compound; theory; remark; adsorption energy referenced to the isolated gas-phase atom (negative if bound) [eV]
Re monomer on Ta(110); DFT (PBEsol); the same calculation in r2SCAN+rVV10 missed its lab check on metal adatoms; -7.670
a single P adatom on bare CoSi2(111), ending in a Si-Co-Si trilayer; RPBE; not checked against measurements; -3.697
lone Ti adatom on 1.5% biaxially compressed Cu(111); DFT (PBEsol); the same calculation in r2SCAN+rVV10 missed its lab check on metal adatoms; -3.836
Ta monomer on Rh(100); RPBE; "the same calculation in r2SCAN+rVV10 missed its lab check on metal adatoms; the adatom is metastable, as it's lower once it enters or rearranges the surface"; -7.929
lone Co adatom on 1.5% biaxially compressed Ag(111); r2SCAN+rVV10; this method missed its lab check on metal adatoms; -2.533
a single Ir adatom on Nb(110); RPBE; the same calculation in r2SCAN+rVV10 missed its lab check on metal adatoms; -7.002
Mg monomer on Pd(111); r2SCAN+rVV10; "this method missed its lab check on metal adatoms; the slab's magnetism may be an artefact"; -3.067
a single Ga adatom on monolayer 1T-HfS2; r2SCAN+rVV10; "this method missed its lab check on metal adatoms; may depend on the cell and k-mesh"; -2.243